First-principles data

r2SCAN meta-GGA predicts that La2PtAg (P21/m) has an absorption cross section per unit volume of a small sphere in water from 400 to 700 nm of 26 μm²/μm³ and an absorption cross section per unit volume of a small sphere in water from 700 to 1350 nm of 6.9 μm²/μm³.